Calculated properties

When K2Pb2Te2Se (No. 12) is calculated with r2SCAN shifted to the HSE06 gap + SOC, the threshold energy for direct absorption of 10 per micrometer is 1.61 eV.

When RbInSnCl4 (I4mm) is calculated with r2SCAN+rVV10 shifted to the HSE06 gap, the threshold energy for direct absorption of 10 per micrometer is 2.74 eV.

When CuNbO3 (C2/m) is calculated with r2SCAN shifted to the HSE06 gap, the threshold energy for direct absorption of 10 per micrometer is 2.88 eV.

We ran r2SCAN+U shifted to the HSE06 gap on NaCoMnCl6 (No. 15) and found that its threshold energy for direct absorption of 10 per micrometer is 3.37 eV.

When GeSeF (No. 12) is calculated with r2SCAN+rVV10 shifted to the HSE06 gap, the threshold energy for direct absorption of 10 per micrometer is 4.11 eV.

When Hf2MoO6 (No. 2) is calculated with r2SCAN+U shifted to the HSE06 gap, the threshold energy for direct absorption of 10 per micrometer is 3.64 eV and the direct absorption coefficient at 589 nm is 6.1 per μm.